First-principles data

According to HISS, cobalt in an interstitial position in α-Al2O3 (#167) (net spin moment: 3 μB for charge +2, 2 μB for charge +1) has a configuration-coordinate difference ΔQ between the q = +2 and q = +1 equilibrium geometries of 1.11 amu^½ Å and a peak atomic displacement for the +2/+1 charge-state pair of 0.08 Å.
According to HISS, an oxygen monovacancy in baddeleyite-type HfO2 (at the O site with 4 Hf neighbors (average distance 2.20 Å), spin moment 1 μB in the -1 charge state and 2 μB in the -2 charge state) (remark: the spin is unsure) has a configuration-coordinate difference ΔQ between the q = -1 and q = -2 equilibrium geometries of 2.34 amu^½ Å and a peak atomic displacement for the -1/-2 charge-state pair of 0.17 Å.
At the hybrid DFT (HSE06) level, an O vacancy near the interface of SiO2 on 4H-SiC(11-20) (3.9 Å into the amorphous SiO2 from interface 1, at a site bonded to 2 Si) (remark: one site in one model; one charge is only metastable; not converged with the cell's size; this method missed its lab check; includes rebonding) shows a configuration-coordinate difference ΔQ between the +2 and 0 charge states of 10.2 amu^½ Å.
According to HISS, rhodium in an interstitial position in beta-N4Si3 (net spin moment: 1 μB for charge +2, 2 μB for charge +1) has a configuration-coordinate difference ΔQ between the q = +2 and q = +1 equilibrium geometries of 1.60 amu^½ Å and a peak atomic displacement for the +2/+1 charge-state pair of 0.18 Å.
According to hybrid DFT (HSE06), silicon at the gallium position paired with a nitrogen monovacancy in wurtzite GaN (total magnetization (μB): 1 for q = +3, 0 for q = +2, metastable minimum for q = +2) (remark: one charge is never the lowest (negative U); the pair isn't bound at some charges) has a configuration-coordinate difference ΔQ between the q = +3 and q = +2 equilibrium geometries of 3.63 amu^½ Å and a peak atomic displacement for the +3/+2 charge-state pair of 0.24 Å.
According to DFT (r2SCAN), tantalum at the silicon position in zincblende Si0.5Ge0.5 (alloy with ordered site occupancy, spin-only moment 1 μ_B at charge state 0, 2 μ_B at charge state -1) has a configuration-coordinate difference ΔQ between the q = 0 and q = -1 equilibrium geometries of 0.81 amu^½ Å and a peak atomic displacement for the 0/-1 charge-state pair of 0.02 Å.
At the DFT (r2SCAN) level, silicon at the nitrogen position in wurtzite AlN (net spin moment: 2 μB for charge +3, 3 μB for charge +2) (remark: one charge is never the lowest (negative U); the spin is unsure) shows a configuration-coordinate difference ΔQ between the q = +3 and q = +2 equilibrium geometries of 5.58 amu^½ Å and a peak atomic displacement for the +3/+2 charge-state pair of 0.68 Å.
At the DD-r2SCAN level, S on Si's site in 4H-SiC (P63mc) (on the quasi-cubic site of Si, net spin 0 μB at charge 0 and 1 μB at charge -1, in a metastable form at charge 0) shows a configuration-coordinate difference ΔQ between the q = 0 and q = -1 equilibrium geometries of 0.87 amu^½ Å and a peak atomic displacement for the 0/-1 charge-state pair of 0.12 Å.
According to hybrid DFT (HSE06), chromium in an interstitial position in diamond cubic Si (net spin moment: 5 μB for charge +1, 4 μB for charge 0) (remark: one charge would lose its carrier to a band; depends on the cell's size) has a configuration-coordinate difference ΔQ between the q = +1 and q = 0 equilibrium geometries of 0.40 amu^½ Å and a peak atomic displacement for the +1/0 charge-state pair of 0.02 Å.
At the DFT (r2SCAN) level, an oxygen monovacancy paired with hydrogen in an interstitial position in monoclinic Ga2O3 (O site in a shell of 4 Ga, mean radius 2.01 Å, charge states +3 and +2 with net moments of 0 μB and 1 μB respectively, the +2 state being metastable) (remark: one charge is never the lowest (negative U); the pair isn't bound at some charges) shows a configuration-coordinate difference ΔQ between the q = +3 and q = +2 equilibrium geometries of 3.03 amu^½ Å and a peak atomic displacement for the +3/+2 charge-state pair of 0.37 Å.
At the HISS level, boron at the silicon position in quartz (O2Si) (#154) (total magnetization (μB): 2 for q = +1, 1 for q = 0, metastable minimum for q = +1) (remark: the same atoms are lower as another defect) shows a configuration-coordinate difference ΔQ between the q = +1 and q = 0 equilibrium geometries of 4.05 amu^½ Å and a peak atomic displacement for the +1/0 charge-state pair of 0.57 Å.
At the DFT (r2SCAN) level, an oxygen monovacancy in monoclinic O2Zr (#14) (O site in a shell of 3 Zr, mean radius 2.09 Å, charge states +1 and 0 with net moments of 1 μB and 0 μB respectively, the 0 state being metastable) shows a configuration-coordinate difference ΔQ between the q = +1 and q = 0 equilibrium geometries of 2.19 amu^½ Å and a peak atomic displacement for the +1/0 charge-state pair of 0.15 Å.
According to HISS, copper at the hafnium position in ordered Hf0.5Zr0.5O2 (#7) (net spin moment: 2 μB for charge -1, 1 μB for charge -2) has a configuration-coordinate difference ΔQ between the q = -1 and q = -2 equilibrium geometries of 1.90 amu^½ Å and a peak atomic displacement for the -1/-2 charge-state pair of 0.22 Å.
According to HISS, vanadium at the gallium position in ZB AsGa (net spin moment: 2 μB for charge 0, 3 μB for charge -1) has a configuration-coordinate difference ΔQ between the q = 0 and q = -1 equilibrium geometries of 2.49 amu^½ Å and a peak atomic displacement for the 0/-1 charge-state pair of 0.18 Å.
At the DD-r2SCAN level, nitrogen at the oxygen position in GaInO4Zn (#10) (ordered-cation model, O site with local environment In×3, Zn×1, mean 2.12 Å, N↑ − N↓ equivalent to 0 μB at q = +5 and 1 μB at q = +4) (remark: it has rearranged away from the named sites; an unsure charge correction) shows a configuration-coordinate difference ΔQ between the q = +5 and q = +4 equilibrium geometries of 3.66 amu^½ Å and a peak atomic displacement for the +5/+4 charge-state pair of 0.16 Å.
At the DD-r2SCAN level, phosphorus at the silicon position in hafnon (HfO4Si) (net spin moment: 0 μB for charge -1, 1 μB for charge -2) (remark: it has rearranged away from the named sites; one charge is never the lowest (negative U)) shows a configuration-coordinate difference ΔQ between the q = -1 and q = -2 equilibrium geometries of 3.83 amu^½ Å and a peak atomic displacement for the -1/-2 charge-state pair of 0.45 Å.